Simulation summary

Compound  Symmetry  Functional  Result
B-O5Ta2  -  r2SCAN meta-GGA  linear pressure coefficient of Eg 26.0 meV/GPa; theoretical slope of Eg versus the natural logarithm of volume -3.36 eV; theoretical volume deformation potential of the minimum direct band gap -4.09 eV; hydrostatic bulk modulus 129 GPa
BeF3Rb  P2_12_12_1, #19  r2SCAN meta-GGA  linear pressure coefficient of Eg 220 meV/GPa; theoretical slope of Eg versus the natural logarithm of volume -3.82 eV; theoretical volume deformation potential of the minimum direct band gap -3.58 eV; hydrostatic bulk modulus 17.4 GPa
FO3PRb2  Pnma, #62  r2SCAN meta-GGA  linear pressure coefficient of Eg 152 meV/GPa; theoretical slope of Eg versus the natural logarithm of volume -4.45 eV; theoretical volume deformation potential of the minimum direct band gap -4.45 eV; hydrostatic bulk modulus 29.3 GPa
rhombohedral CsGeI3  -  r²SCAN+rVV10  linear pressure coefficient of Eg -381 meV/GPa; theoretical slope of Eg versus the natural logarithm of volume 5.16 eV; theoretical volume deformation potential of the minimum direct band gap 5.16 eV; hydrostatic bulk modulus 13.5 GPa
BaMnS4Sr2  Cmcm, #63  r²SCAN+rVV10  linear pressure coefficient of Eg -56.1 meV/GPa; theoretical slope of Eg versus the natural logarithm of volume 2.80 eV; theoretical volume deformation potential of the minimum direct band gap 2.80 eV; volume scaling exponent of the magnetic moment 0.09; hydrostatic bulk modulus 50.0 GPa
Cu7O12Y  Im-3, #204  r2SCAN meta-GGA  linear pressure coefficient of Eg 2.1 meV/GPa; theoretical slope of Eg versus the natural logarithm of volume -0.44 eV; theoretical volume deformation potential of the minimum direct band gap -1.20 eV; volume scaling exponent of the magnetic moment 0.24; hydrostatic bulk modulus 210 GPa
SrTe3  P-42_1m, #113  r²SCAN+rVV10  linear pressure coefficient of Eg -42.2 meV/GPa; theoretical slope of Eg versus the natural logarithm of volume 1.39 eV; hydrostatic bulk modulus 33.0 GPa
Sc6ReO12  R-3  r2SCAN meta-GGA  linear pressure coefficient of Eg -1.3 meV/GPa; theoretical slope of Eg versus the natural logarithm of volume 0.24 eV; theoretical volume deformation potential of the minimum direct band gap 0.22 eV; volume scaling exponent of the magnetic moment 0.08; hydrostatic bulk modulus 179 GPa